First-principles data

rhombohedral Al3Ga4N7 [R3m]
functional: r²SCAN
atomic volume: 8.9 Å3/atom

GeSeTe, sheet, +0.5% biaxial strain in its plane
functional: HSE12s
calculated E_g: 0.00 eV

monoclinic C4H2N2O4 [P2_1/c], at 3 gigapascals
functional: HSEsol
calculated minimum vertical band gap: 3.627 eV

monoclinic NiMg4O5 [C2/m], UUD spin structure
functional: r²SCAN
maximum local spin moment: 1.623 Bohr magnetons
ΔE with respect to the FM-start solution: 5.573 meV per Ni atom

Cs2SCl2Br4 [I4/mmm]
functional: r²SCAN
effective mass of electrons: 0.52 m0

monoclinic CH3F [P2_1/c]
functional: LDA
remark: doubtful
direction-averaged hole mass m_h (harmonic mean): 2.759 m0

triclinic Ta9S8 [P1]
functional: PET-OMat-S (machine-learned potential)
frequency of the lowest Γ-point optical mode (negative values denote imaginary frequencies): 90.62 1/cm

tetragonal Pb2Co4MnTi [P4/nmm]
functional: v2-sregTM
magnetic moment per atom: 0.88 Bohr magnetons per atom